## Li<sub>8</sub>S<sub>3</sub>O (Pm-3m), P-for-O substitution, 1 of 4 replaced
DFT (PBE) results
net spin moment of the cell: 0.999 μB
largest spin moment on one atom: 0.275 μB